crystal & symmetry & theory & calculated band gap [eV] \\
\hline
Na5Co2F12 & P1 & PBE+U & 0.64 \\
trigonal ordered Rb0.5K1.5NiC2 & P-3m1, No. 164 & HSE & 1.06 \\
Ti6RhIr & R-3 & GGA-PBE & 0.00 \\
LuCoTeO6 & P312 & HSE & 4.59 \\